Ga3RhSn2Y3, (10-10) thin film, about 12 Å thick (on the ordered crystal's own axes), with Pb for the outermost Sn by HSE12s -> calculated energy gap 0.0 eV
AlSb (010) surface [Cm, monoclinic], 9.6 Å film by PBEsol -> calculated energy gap 0.0 eV [experiment: bulk AlSb (zincblende, F-43m): band gap = 1.58 eV (300 K)]